First-principles data

r2SCAN+rVV10//rev-vdW-DF2 gives the elementary step Al(CH3CH(CH2)CH3)(CH3O)* → Al(CH3O)* + CH3CH(CH2)CH3* on Al-terminated D0_23 ZrAl3(110) (remark: the same calculation in rev-vdW-DF2 missed its lab check) an activation barrier relative to the adsorbed reactant of 0.93 eV.
RPBE//rev-vdW-DF2 gives the reaction Mo(C6H6)2* → Mo(C6H6)* + C6H6* on Si-terminated tetragonal MoSi2(112) precovered with 1.2 C6H6 per nm² (1.65 nm² cell) (remark: an adsorbed state may be short-lived; the path may rise further; only an estimate, as no saddle converged; the reactant is unbound in this method, so this means little) an activation barrier relative to the adsorbed reactant of 0.16 eV.
optB88-vdW//rev-vdW-DF2 gives the splitting of surface-bound SiH2I2 into adsorbed SiHI2 and one hydrogen adatom on the silicon-terminated (10-12) face of TaSi2 precovered with 9.2 chlorine atoms per square nanometer (1.53 nm² surface supercell) (remark: the same calculation in rev-vdW-DF2 missed its lab check on clean surfaces' barriers; the surface itself rearranges; the layer rearranges into a lower form than its reference; it may split as it lands; the layer has a lower arrangement that the search missed; counts from the reactant's rearranged layer; the top may be too high, as its layer is in a higher form than the reactant's; may include a further rebuilding of the surface; the layer is metastable) an activation barrier relative to the adsorbed reactant of 2.00 eV.
RPBE//rev-vdW-DF2 gives the reaction Ru(C2H4)Cp(CO)2* → RuCp(CO)2* + C2H4* on Ru(0001) (remark: a ligand is bound by another atom than usual; an adsorbate's ring lies on the surface, and has nearly left its metal; the path may rise further; only an estimate, as no saddle converged) an activation barrier relative to the adsorbed reactant of 0.79 eV.
optB88-vdW//rev-vdW-DF2 predicts that the reaction TiCpCl3* → TiCl3* + (Cp)* on Si/Ti-terminated C54-TiSi2(131) (axes a < b < c) (remark: the same calculation in rev-vdW-DF2 missed its lab check; it probably has a faster way to split; DFT didn't follow the whole path) has an activation barrier relative to the adsorbed reactant of 1.12 eV and a transition-state level on the energy profile, with the gas-phase reactant as zero of -1.74 eV.
optB88-vdW//rev-vdW-DF2 gives the surface reaction Rh(CH2CHCH2)3_ads → Rh(CH2CHCH2)2_ads + CH2CHCH2_ads over Rh(100) (remark: the same calculation in rev-vdW-DF2 missed its lab check; a bond is so stretched that an adsorbate may be little more than its pieces; the path may not begin at the reactant's pose; it probably has a faster way to split; the saddle is mainly another motion than the bond's breaking) an activation barrier relative to the adsorbed reactant of 0.04 eV.
r2SCAN+rVV10//rev-vdW-DF2 gives the reaction CH2NH* → CH2* + NH* on Al-terminated NiAl(100) (remark: the same calculation in rev-vdW-DF2 missed its lab check) an activation barrier relative to the adsorbed reactant of 1.55 eV and a transition-state level on the energy profile, with the gas-phase reactant as zero of -1.52 eV.
rev-vdW-DF2 predicts that the reaction Ir(cod)(Cp)* → Ir(cyclo[CCH2CH2CHCHCH2CH2CH])(Cp)* + H* on Ir(111) precovered with 1.2 (Cp) per nm² (1.61 nm² cell, cod: 1,5-cyclooctadiene) (remark: this method missed its lab check on clean surfaces' barriers) has an activation barrier relative to the adsorbed reactant of 0.69 eV.
RPBE//rev-vdW-DF2 gives H loss from adsorbed SiH4 to give SiH3* and H* on Mo(110) after preadsorption of 2.3 C5H5 per nm² (1.75 nm² surface supercell) (remark: an adsorbed state may be short-lived; it may split as it lands) an activation barrier relative to the adsorbed reactant of 0.02 eV.
optB88-vdW//rev-vdW-DF2 predicts that the decomposition of Co(CO)3(NO)* to Co(CO)3* + NO* on the (110) face of CoAl terminated by both aluminum and cobalt and carrying 14.3 Al adatoms per square nanometer (0.91 nm² surface supercell) (remark: the same calculation in rev-vdW-DF2 missed its lab check on clean surfaces' barriers; the surface itself rearranges; the layer rearranges into a lower form than its reference; an adsorbed state may be short-lived; only an estimate, as no saddle converged) has an activation barrier relative to the adsorbed reactant of 0.27 eV.
r2SCAN+rVV10//rev-vdW-DF2 predicts that the reaction Co(acac)2* → Co(acac)* + acac* on Si-terminated CoSi2(111) precovered with 4.7 I per nm² (1.49 nm² cell, acac: acetylacetonate) (remark: the same calculation in rev-vdW-DF2 missed its lab check on clean surfaces' barriers; getting through the layer probably has a higher barrier; may be bound too weakly, as this method favours another spin; the top lies below the separated reactants or products) has an activation barrier relative to the adsorbed reactant of -0.23 eV and a transition-state level on the energy profile, with the gas-phase reactant as zero of -1.05 eV.
optB88-vdW//rev-vdW-DF2 gives the reaction Al(CH3)Cl2* → AlCl2* + CH3* on Al-terminated Ni2Al3(10-11) (remark: the same calculation in rev-vdW-DF2 missed its lab check) an activation barrier relative to the adsorbed reactant of 0.66 eV and a transition-state level on the energy profile, with the gas-phase reactant as zero of -1.78 eV.
RPBE//rev-vdW-DF2 gives the reaction Hf(NH2)Cl* → Hf(HCl)(NH)* on Hf/N-terminated HfN(100) an activation barrier relative to the adsorbed reactant of 3.44 eV.
r2SCAN+rVV10//rev-vdW-DF2 gives HBr(ads) → Br(ads) + H(ads) on NbSi2(10-12) (Si termination) with 6.5 Br nm⁻² preadsorbed (1.53 nm² surface supercell) (remark: the same calculation in rev-vdW-DF2 missed its lab check on clean surfaces' barriers; the surface itself rearranges) an activation barrier relative to the adsorbed reactant of 0.69 eV, a reverse reaction barrier with respect to separately adsorbed products of 1.43 eV and a transition-state level on the energy profile, with the gas-phase reactant as zero of 0.41 eV.
optB88-vdW//rev-vdW-DF2 gives the surface reaction AlF3_ads → AlF2_ads + F_ads on RuAl(110), Al/Ru termination (remark: the same calculation in rev-vdW-DF2 missed its lab check) an activation barrier relative to the adsorbed reactant of 0.60 eV and a transition-state level on the energy profile, with the gas-phase reactant as zero of -1.10 eV.
RPBE//rev-vdW-DF2 gives the reaction Zr(CH3)2Cp2* → Zr(CH3)Cp2* + CH3* on Si-terminated ZrSi2(021) (axes c < a < b) (remark: the saddle is mainly another motion than the bond's breaking) an activation barrier relative to the adsorbed reactant of 0.60 eV and a transition-state level on the energy profile, with the gas-phase reactant as zero of 0.69 eV.